crystal & symmetry & system & method & result \\
\hline
PbAlF7 & #2 & - & r²SCAN & crystallographic density Dx 5.75 g cm⁻³; cohesive energy (E_coh) 4.22 eV/atom \\
NaPdZn & #10 & - & r²SCAN & crystallographic density Dx 4.96 g cm⁻³; decomposition energy ΔEd (compound minus competing phases) 16 meV atom⁻¹; cohesive energy (E_coh) 2.60 eV/atom; N(EF) 0.30 per eV per atom \\
wolframite-type magnesium molybdate & - & - & r²SCAN & crystallographic density Dx 4.69 g cm⁻³; decomposition energy ΔEd (compound minus competing phases) 6 meV atom⁻¹; cohesive energy (E_coh) 5.60 eV/atom \\
Rh5As2 & #63 & - & r2SCAN+rVV10 & crystallographic density Dx 10.48 g cm⁻³; decomposition energy ΔEd (compound minus competing phases) 78 meV atom⁻¹; cohesive energy (E_coh) 5.40 eV/atom; N(EF) 0.61 per eV per atom \\
Ba2ZnZrS5 & Pca21 & no spin & r²SCAN & crystallographic density Dx 4.15 g cm⁻³; cohesive energy (E_coh) 4.81 eV/atom \\
KNiO2 & #14 & - & r2SCAN+U & crystallographic density Dx 4.61 g cm⁻³ \\
Ti2Zn3Si & P2/m & - & r²SCAN & crystallographic density Dx 5.90 g cm⁻³; decomposition energy ΔEd (compound minus competing phases) 200 meV atom⁻¹; cohesive energy (E_coh) 3.31 eV/atom; N(EF) 0.58 per eV per atom \\
Fe2Al2Si3 & #12 & - & r²SCAN & crystallographic density Dx 4.22 g cm⁻³; decomposition energy ΔEd (compound minus competing phases) 101 meV atom⁻¹; cohesive energy (E_coh) 4.51 eV/atom; N(EF) 0.39 per eV per atom \\
Si3BP5 & Cm & - & r2SCAN+rVV10 & crystallographic density Dx 2.38 g cm⁻³; decomposition energy ΔEd (compound minus competing phases) 61 meV atom⁻¹; cohesive energy (E_coh) 4.46 eV/atom \\
Bi2Cu2Se5 & P63/mmc & - & r2SCAN+rVV10 & crystallographic density Dx 7.06 g cm⁻³; decomposition energy ΔEd (compound minus competing phases) 89 meV atom⁻¹; cohesive energy (E_coh) 3.22 eV/atom; N(EF) 0.25 per eV per atom \\
MoPdAg2 & #12 & - & r²SCAN & crystallographic density Dx 10.69 g cm⁻³; decomposition energy ΔEd (compound minus competing phases) 45 meV atom⁻¹; cohesive energy (E_coh) 3.88 eV/atom; N(EF) 0.41 per eV per atom \\
Fe4As2O9 & #150 & - & r2SCAN+U+rVV10 & crystallographic density Dx 4.64 g cm⁻³; decomposition energy ΔEd (compound minus competing phases) 39 meV atom⁻¹ \\